formula & space group & case & theory & remark & result \\
\hline
InGaZnO4 (R3m) with W on 11.1% of the Zn sites (1.4×10²¹ cm⁻³) & - & crystal with Ga and Zn in separate layers, periodic array of neutral dopants, at the undoped r2SCAN lattice, site symmetry m, no spin-orbit coupling & r2SCAN meta-GGA & not checked against measurements; one dopant per cell can't show mixed charge states & number of free electrons per dopant 2 \\
rutile TiO2 & P42/mnm & Cu on Ti's site, charge 0, spin 3/2, about C1 symmetry, nucleus: O with 1 Cu at 1.97 Å and 2 Ti at 2.14 to 2.17 Å, 1.97 Å from the atom with the most spin & PBEsol on HSE06 geometries & a lower, rearranged state exists & isotropic ¹⁷O hyperfine coupling a -17.3 MHz; axial ¹⁷O hyperfine coupling b (A∥ = a + 2b) -18.9 MHz; quadrupole coupling eQVzz/h of ¹⁷O -4.37 MHz; net spin on the atom (in its Voronoi cell) 0.757 electrons \\